Computed values

Calculations on Zr2Mo2CrC5 (R3m) (+2% uniaxial strain along [0001], other dimensions held) with PBEsol+DMFT yield a largest lasting moment of a d shell in the paramagnet of 1.690 μB and a largest instantaneous moment of a d shell of 2.438 μB.

With PBEsol+DMFT, we obtain for Ni8SbP2 (C2/m) a largest lasting moment of a d shell in the paramagnet of 0.059 μB, a largest instantaneous moment of a d shell of 0.982 μB and a mass enhancement of the quasiparticles of 1.338.